First-principles data

We ran r2SCAN on the (116) facet of Fe8Co3Pt (I4/mmm, No. 139) and found that its work function Φ is 4.9 eV.

We ran r2SCAN on the (110) facet of Sc2RuAl (Fm-3m, No. 225) and found that its work function Φ is 3.8 eV.

When the (001) facet of ZnSc8Hf6N15 (C2/m, No. 12) is calculated with r2SCAN, the work function Φ is 2.6 eV.

Measurements on WSi2 (I4/mmm) find a work function of 4.62 eV. We ran r2SCAN on the (103) facet of alpha-tungsten disilicide and found that its work function Φ is 4.5 eV.

When the (001) facet of Sr2LaO3 (Immm, No. 71) is calculated with r2SCAN, the work function Φ is 3.0 eV.

When the (010) facet of LaLuWB6 (Pbam, No. 55) is calculated with r2SCAN, the work function Φ is 3.7 eV.

When the (211) surface of Ta5AlSb2 (I4/mcm) is calculated with PBEsol, the work function Φ is 4.0 eV.

When the (10-14) facet of ErHgSn (P6_3/mmc, No. 194) is calculated with r2SCAN, the work function Φ is 4.3 eV.

We ran PBEsol on the (211) facet of ScTiOs2 (Fm-3m, No. 225) and found that its work function Φ is 4.0 eV.

When the (131) facet of YBeSi2 (Cmcm, No. 63) is calculated with r²SCAN+rVV10, the work function Φ is 4.0 eV.

When the (100) facet of MnFeN2 (P-4m2, No. 115) is calculated with r2SCAN, the work function Φ is 4.6 eV.

When the (110) facet of Mo3C2 (Pmn2_1, No. 31) is calculated with r2SCAN, the work function Φ is 3.9 eV.

We ran r2SCAN on the (011) surface of Dy3Er3Pb2B2 (Pmmm) and found that its work function Φ is 3.3 eV.

We ran PBEsol on the (112) facet of LiRhCuSb (P4/nmm, No. 129) and found that its work function Φ is 4.1 eV.

We ran r2SCAN on the (105) facet of TlCu2Se2 (I4/mmm, No. 139) and found that its work function Φ is 4.7 eV.

When the (0001) facet of niobium digermanide (P6_222, No. 180) is calculated with r2SCAN, the work function Φ is 4.3 eV.

When the (01-15) facet of Nb2O3F3 (R-3m, No. 166) is calculated with r2SCAN, the work function Φ is 4.8 eV.

We ran r²SCAN+D4 on the (20-25) facet of WMo6 (R-3m, No. 166) and found that its work function Φ is 4.0 eV.

We ran r2SCAN on the (210) facet of HoScNi (Pnma, No. 62) (treated as non-magnetic) and found that its work function Φ is 3.4 eV.

We ran r2SCAN on the (10-10) surface of Sc3ON (R-3) and found that its work function Φ is 3.1 eV.

When the (20-21) facet of Sc2BeSi3 (P6/mmm, No. 191) is calculated with r²SCAN+rVV10, the work function Φ is 4.4 eV.

We ran r2SCAN on the (11-22) facet of Rh3AlBi2 (P6_3/mcm, No. 193) and found that its work function Φ is 4.2 eV.

We ran r2SCAN on the (113) facet of Fe8Co3Ni (P4/mmm, No. 123) and found that its work function Φ is 4.9 eV.

When the (001) facet of Zr3CuO (Cmcm, No. 63) is calculated with r2SCAN, the work function Φ is 3.0 eV.

When the (211) facet of CaLaIn6 (Fm-3m, No. 225) is calculated with r2SCAN, the work function Φ is 3.6 eV.

When the (110) facet of Fe2Pd (Immm, No. 71) is calculated with r2SCAN, the work function Φ is 4.5 eV.

When the (01-12) facet of MgBeBN (P-3m1, No. 164) is calculated with r2SCAN, the work function Φ is 3.3 eV.

We ran r2SCAN on the (112) facet of Na4Pd2O (I4/mmm, No. 139) and found that its work function Φ is 2.6 eV.

We ran r2SCAN on the (100) surface of Au2Cd3 (Cmcm) and found that its work function Φ is 3.9 eV.

We ran PBEsol on the (10-10) facet of La5CuBi3 (P6_3/mcm, No. 193) and found that its work function Φ is 3.5 eV.

When the (010) facet of ScRh3Ga2 (Cmmm, No. 65) is calculated with r2SCAN, the work function Φ is 4.8 eV.

When the (110) facet of La2YMg2 (I4/mmm, No. 139) is calculated with PBEsol, the work function Φ is 3.4 eV.